cyclo[CH(SiCl3)CHCHCHCH] adsorbed on Sc/Si-terminated ScSi(010) (axes c < a < b) | rev-vdW-DF2 (remark: this method missed its lab check on binding energies; some starts fell apart, so it may be short-lived) | harmonic free energy of adsorption at 10 Pa (200 °C): -0.59 eV | harmonic free energy of adsorption at 10 Pa (300 °C): -0.31 eV | harmonic free energy of adsorption at 10 Pa (400 °C): -0.03 eV
CaZrO₃ perovskite, orthorhombic Pnma film, (110) epitaxy, isotropic in-plane strain -2%, pseudocubic axes b ≥ a | PBEsol (remark: the same calculation in r2SCAN+rVV10 missed its lab check; r2SCAN+rVV10 missed a lab check of how strain shifts anatase's soft mode) | soft-mode frequency along a: 189 cm-1 | soft-mode frequency along b: 189 cm-1 | soft-mode frequency along c: 102 cm-1 | soft-mode share of the ionic permittivity along a: 0.17 | soft-mode share of the ionic permittivity along b: 0.17 | soft-mode share of the ionic permittivity along c: 0.44
hydrogen-covered 2×1 silicon (001) surface, band of the rock of GeH2 bonded to two Si (one mode per cell) at the reacting site before the step H* + H* → H2(g) (with one atom from each of two neighbouring top atoms that aren't dimerised (GeH-H and GeH-H); each site atom also has an outer H), A_cell = 2.4 nm² | rev-vdW-DF2 (remark: not checked against measurements; less sure, as it couples to atoms that were held) | infrared intensity (per cell, field normal to the surface): 0.1 km/mol
InGaZnO₄ (amorphous, low density, 5.53 g/cm³), O atom (bonded to 2 In and 2 Zn at 1.97 to 2.41 Å), melt-quench model no. 7, without defects | HSE06 on r²SCAN geometries (remark: such values missed their lab check; a learned potential made the glass) | quadrupole coupling C_Q of ¹⁷O: -1.59 MHz